Simulation summary

Task: estimate the r2SCAN+U result for Pb2Pu2O7 (Cm).
Answer: spin contribution to the total magnetic moment with SOC 5.69 μB per formula unit

Task: estimate the r²SCAN result for ZrV6Sn6 (P6/mmm).
Answer: spin contribution to the total magnetic moment with SOC 0.77 μB per formula unit